{"formula": "BaRuZnP", "sg": "P4/nmm", "case": "(100) surface, 7.9 Å film", "xc": "GGA-PBEsol", "γ_surf [J/m2]": 0.81}
{"formula": "KAgReCl6", "sg": "P312", "xc": "GGA-PBEsol", "net magnetic moment μ [Bohr magnetons per atom]": 0.33}
{"formula": "Hg2Zn4SSe5", "sg": "Cm", "xc": "HSE", "formation energy per atom [eV atom⁻¹]": -0.67}
{"formula": "BaMgAu", "sg": "P4/nmm", "case": "(101) surface, 15.9 Å film", "xc": "WC", "remark": "doubtful: it includes the strain energy of another functional's geometry", "γ_surf [J/m2]": 0.66}